Calculations on a Zn atom (bonded to 3 O; 3.21 Å from the defect) at an O vacancy (charge +2; the missing O was bonded to 2 In and 1 Zn; nearest metals Zn at 2.8 Å, In at 2.9 Å, Zn at 3.2 Å, In at 3.3 Å and Ga at 3.6 Å) in InGaZnO4 in a low-density amorphous state at 5.53 g/cm³ with DFT (r2SCAN) (remark: not checked against measurements; a learned potential made the glass; without the cell's charged background, about 0.2 eV higher per unit of positive charge; with the core hole its sign may differ) yield an initial-state Zn 1s binding-energy shift (relative to its element's mean in the defect-free film) of 0.40 eV and an initial-state Zn 1s binding-energy shift (relative to the same atom without the defect) of 0.04 eV. With transition-state theory on ωB97M-V//r²SCAN+rVV10, we obtain for the reaction OH* + Hthd → thd* + H2O (Hthd = 2,2,6,6-tetramethyl-3,5-heptanedione (enol)) on amorphous HfO2 with 6.7 OH per nm² (2.39 nm² cell, gas at 10 Pa) (remark: r2SCAN+rVV10 missed its lab check on sticking probabilities; no saddle was found; one patch of a glass that a learned potential made; other bonds change too; with estimated vibrations) a log10 of the net rate per site in s⁻¹, ignoring competing reactions (150 °C) of 4.0, a log10 of the net rate per site in s⁻¹, ignoring competing reactions (250 °C) of 4.2, a log10 of the net rate per site in s⁻¹, ignoring competing reactions (350 °C) of 4.2 and a log10 of the net rate per site in s⁻¹, ignoring competing reactions (450 °C) of 4.2. With DFT (r2SCAN), we obtain for the C54 TiSi2(001) / 4 atomic planes of bcc Mo(110) / C54 TiSi2(001) junction (listed from the bottom up, matched at 4:11:4 surface cells, strained by up to 2.6%, each crystal's close-packed rows turned from the last one's by 13° then 13°, with a the shortest axis and c the longest) (remark: an idealized interface) a net Bader charge per area of the lower TiSi2 of -0.2 e/nm², a net Bader charge per area of the Mo of 0.3 e/nm² and a net Bader charge per area of the upper TiSi2 of -0.2 e/nm². Calculations on Mo(CO)6 adsorbed on a full inhibitor layer of methanesulfonic acid (bound by MeSO3H → CH3SO3* + ½ H2; 5.9 per nm²), less one molecule per cell, on bare Mo(110) (1.54 nm² cell, gas at 10 Pa) with transition-state theory on r²SCAN+rVV10 (remark: not checked against measurements; the reference layer relaxed to a lower form; with estimated vibrations) yield a log10 of the equilibrium fractional coverage by the intact molecule, ignoring reactions (250 °C) of -8.9. With transition-state theory on optB88-vdW//r²SCAN+rVV10, we obtain for the reaction [C4H9N]H* + Hf(NMe2)4 → [C4H9N]Hf(NMe2)3* + HNMe2 (Hf(NMe2)4 = tetrakis(dimethylamido)hafnium) at a full inhibitor layer of butylamine (bound by BuNH2 → C4H10N* + ½ H2; 2.5 per nm²) on Ru (0001), bare (1.57 nm² cell, gas at 10 Pa) (remark: not checked against measurements; an unconfirmed saddle; the separated products may be too high; with estimated vibrations) a log10 of the net rate per site in s⁻¹, ignoring competing reactions (150 °C) of -4.2, a log10 of the net rate per site in s⁻¹, ignoring competing reactions (250 °C) of -4.7 and a log10 of the net rate per site in s⁻¹, ignoring competing reactions (350 °C) of -5.0. Calculations on an isolated pair of neutral Ne and Pt atoms (lowest electronic state found, relative to the separate atoms) with scalar-relativistic MP2 (remark: not checked against measurements; lacks spin-orbit coupling, which matters here) yield an interaction energy (1.5 Å apart) of 7.052 eV, an interaction energy (1.6 Å apart) of 4.247 eV, an interaction energy (1.8 Å apart) of 1.613 eV, an interaction energy (2 Å apart) of 0.764 eV, an interaction energy (2.2 Å apart) of 0.525 eV and an interaction energy (2.4 Å apart) of 0.245 eV. With optB88-vdW//r²SCAN+rVV10, we obtain for the reaction O-H* + Ru(EtCp)(dmpd) → O-Ru(EtCp)* + Hdmpd (Ru(EtCp)(dmpd) = (2,4-dimethylpentadienyl)(ethylcyclopentadienyl)ruthenium) at a full inhibitor layer of acetic acid (bound by AcOH + OH* → C2H3O2* + H2O; 0.7 per nm²) on methylated amorphous SiO2 with 2.8 Si-CH3/nm² and 1.4 OH/nm² (model of SiOCH) (1.45 nm² cell) (remark: not checked against measurements; one patch of a glass that a learned potential made; the slab may have a lower form) a reaction energy (from the separated reactants to the adsorbed products) of -0.10 eV and a reaction energy (from the separated reactants to the separated products) of 1.41 eV. Calculations on electron-impact ion-pair formation from gas-phase SiCl(NH2) giving Si(NH2)⁺ and Cl⁻ with B2GP-PLYP-D3(BJ)//ωB97X-D3(BJ) (remark: not checked against measurements) yield a thermochemical threshold energy at 0 K of 7.73 eV. Calculations on a Sn-on-Ga substitution in wurtzite GaN (P6_3mc) (charge +1, no free-carrier scattering, 1e20 defects/cm³) with r²SCAN + T-matrix and Boltzmann transport (remark: this method missed its lab check on dopants that give free carriers) yield a mean phonon-defect scattering rate from the mass change alone (1 THz) of 0.024 ns⁻¹, a mean phonon-defect scattering rate from the mass change alone (1.5 THz) of 0.13 ns⁻¹, a mean phonon-defect scattering rate from the mass change alone (2 THz) of 0.50 ns⁻¹, a mean phonon-defect scattering rate from the mass change alone (3 THz) of 4.8 ns⁻¹, a mean phonon-defect scattering rate from the mass change alone (4 THz) of 39 ns⁻¹ and a mean phonon-defect scattering rate from the mass change alone (6 THz) of 21 ns⁻¹. With r²SCAN on HSE06 geometries, we obtain for the vacancy–vacancy complex (v_O–v_Mg) in B1 MgO (charge +1, spin 1/2, about C4v symmetry, nucleus: O with 5 Mg at 2.14 to 2.24 Å, with the most spin) (remark: in a test radical the isotropic part was over 25% off the all-electron value) an isotropic ¹⁷O hyperfine coupling a of -78.4 MHz and an axial ¹⁷O hyperfine coupling b (A∥ = a + 2b) of -94.7 MHz. Calculations on an O atom (bonded to 2 In and 1 Ga; 3.41 Å from the defect) at an O vacancy (charge +2; the missing O was bonded to 2 In and 1 Zn; nearest metals In at 2.3 Å, In at 2.4 Å, Zn at 2.8 Å, In at 2.8 Å and In at 3.1 Å) in amorphous In-Ga-Zn oxide (In:Ga:Zn = 2:1:2) with DFT (r2SCAN) (remark: not checked against measurements; a learned potential made the glass; without the cell's charged background, about 0.2 eV higher per unit of positive charge; with the core hole its sign may differ) yield an initial-state O 1s binding-energy shift (relative to its element's mean in the defect-free film) of 0.04 eV and an initial-state O 1s binding-energy shift (relative to the same atom without the defect) of -0.01 eV. Calculations on the prereaction complex for gas-phase formation of Ga(NH2NH)F2 and HF from GaF3 and N2H4 by protonolysis (singlet) with PBE0-D3(BJ)//ωB97X-D3(BJ) (remark: not checked against measurements) yield an enthalpy at 298 K relative to the separated reactants of -161.0 kJ/mol.